DFT results

rhombohedral ordered In₀.₂Al₀.₈P₀.₄As₀.₆ in No. 160 by PBEsol => lowest optical-branch frequency at the BZ center (negative for an imaginary mode) 41.48 cm^-1
IrPdGe2 in Pmc21 by PET-OMat-S (machine-learned potential) => lowest optical-branch frequency at the BZ center (negative for an imaginary mode) 78.11 cm^-1